Simulation summary

| Crystal | Symmetry | System | Method | a-axis lattice constant [angstrom] | Unit-cell parameter b [angstrom] | c [angstrom] | Average of the 3 shortest interatomic distances from the doping site [angstrom] | ΔV/V (per-atom volumes) [%] |
|---|---|---|---|---|---|---|---|---|
| TiZr2HfO8 | Cmmm, orthorhombic | phosphorus substitutional on oxygen (next to 1 Hf and 2 Zr), 1 of 16 replaced | r²SCAN | 7.139 | 6.738 | 6.413 | 2.470 | 5.866 |